First-principles data

transition-state theory on r2SCAN+rVV10 run on α-cristobalite SiO2(101) surface with a single-silanol density of 4.9 nm⁻², reaction O-SiMe3* + H2O2 → O-SiMe2(OMe)* + H2O (oxidant's insertion; following O-H* + SiMe3(NMe2) → O-SiMe3* + HNMe2; the grafted Si is bonded to one O of the surface), 1.63 nm² surface cell (remark: not checked against measurements) finished: log10 k (s⁻¹) for barrier crossing from the adsorbed state, 300 °C = 0.6, log10 k (s⁻¹) for barrier crossing from the adsorbed state, 400 °C = 2.2
r2SCAN+rVV10//rev-vdW-DF2 run on an adlayer of MeCp on Hf/N-terminated HfN(100), 1.54 nm² cell (remark: not checked against measurements) finished: E_f per adsorbate at 0.6 nm⁻² (average, referenced to CH4(g) and H2(g)) = 4.98 eV, E_f per adsorbate at 1.3 nm⁻² (average, referenced to CH4(g) and H2(g)) = 5.03 eV, E_f per adsorbate at 1.9 nm⁻² (average, referenced to CH4(g) and H2(g)) = 5.02 eV, E_f per adsorbate at 2.6 nm⁻² (average, referenced to CH4(g) and H2(g)) = 5.05 eV, E_f per adsorbate at 3.2 nm⁻² (average, referenced to CH4(g) and H2(g)) = 5.47 eV